Simulation summary

We ran r2SCAN on the (011) surface of Rh2YB2 [Fddd, No. 70] and found that its work function is 3.12 eV.
We ran r2SCAN on the (331) surface of AlRuLi2 [F-43m, No. 216] and found that its surface energy is 1.29 J/m2.
We ran r2SCAN on Al2Ga4AuAg2Li3O12 [Cmcm, No. 63] and found that its formation energy is -2.04 eV/atom.
When Sn2SrSe5 [Cmcm, No. 63] is calculated with the study of doping limits (r2SCAN+rVV10, against HSE06's band edges), the p-type doping limit above the valence-band top is 0.40 eV and the n-type doping limit below the conduction-band bottom is -0.48 eV.
When CaCu2ZrO4 [P2/c] is calculated with DD-RSH-CAM with spin-orbit coupling, the calculated band gap is 4.61 eV.
We ran r2SCAN+rVV10 on Th13O14Te12 [I4/mmm, No. 139] and found that its density is 9.58 g/cm³, its energy above competing phases is 5 meV/atom and its cohesive energy is 6.94 eV/atom.
We ran r2SCAN on the (310) surface of Ni4B3 [C222_1, No. 20] (non-spin-polarized) and found that its work function is 5.19 eV.
When Pb3CdI8 [R-3m] is calculated with r2SCAN+rVV10, the volume is 40.5 Å³/atom.